First-principles data

1. Ca2AsH (space group P4/nmm): PET-OMat-S (machine-learned potential) polycrystalline shear modulus in the Voigt-Reuss-Hill approximation 33.64 GPa, aggregate Young's modulus Y (VRH) 81.49 GPa, elastic stiffness coefficient c11 79.39 GPa, elastic stiffness coefficient c12 34.03 GPa, elastic stiffness coefficient c13 17.32 GPa, elastic stiffness coefficient c33 131.2 GPa
2. SrCaAl2O5 (strontium calcium aluminum oxide) (space group Cm): r2SCAN (remark: doubtful) hole effective mass mh* harmonically averaged over directions 1.375 m_e
3. NbWS2Se2 (space group Pm): r2SCAN+D3(BJ) unit-cell edge length a 5.733 Å, cell parameter along the b axis 3.306 Å, lattice parameter c 12.64 Å, volumetric mass density 6.915 g cm⁻³, mean NN distance 2.472 Å, cell angle beta (conventional cell) 90.53 deg
4. ordered Ge0.5Si0.5O2 (space group I41md), +3% biaxial strain in the (001) plane: PBEsol (remark: without LO-TO splitting) ω_max(Γ) 826 cm-1
5. SrIn2SnO6 (strontium indium tin oxide) (space group R-3), +1% biaxial strain in the (0001) plane: r2SCAN total energy per atom referenced to zero strain 2.651 meV per atom, avg. in-plane stress (+ = tension) 2.933 GPa
6. BiInO3 (bismuth indium oxide) (space group Pna21), +1.5% biaxial strain in the (100) plane: PBEsol computed direct gap Eg,dir 2.972 eV
7. Ni3Pt4Cu (space group P4/mmm): EAM (force field) volume per atom 13 Å3/atom
8. Ru-Co-Ni-Al compound RuCo2NiAl2 (space group P3m1): GAM density of electronic states g(E) within roughly 0.2 eV on either side of the Fermi level 0.855 states/eV per atom, near-EF spin polarization -65.87 %, largest local magnetic moment (spin contribution) 1.250 μB
9. LaYScAlO6 (space group R3), -0.5% uniaxial strain along [11-20]: HSE06 computed band gap Eg 6.0 eV
10. Ni-Cu compound Ni5Cu (space group P4/mmm): LDA density of electronic states g(E) within roughly 0.2 eV on either side of the Fermi level 1.561 states/eV per atom, near-EF spin polarization -73.24 %, largest local magnetic moment (spin contribution) 0.658 μB
11. Ti2NbVSi4 (titanium niobium vanadium silicide) (space group Pmmm), -4.5% biaxial strain in the (010) plane: r2SCAN unit-cell edge length a 3.359 Å, cell parameter along the b axis 4.559 Å, lattice parameter c 7.129 Å, volumetric mass density 5.354 g cm⁻³, mean NN distance 2.428 Å, shortest Si nearest-neighbour distance 2.405 Å
12. ordered Sc0.5Ga0.5N (space group R-3m): HSE06 computed direct gap Eg,dir 4.149 eV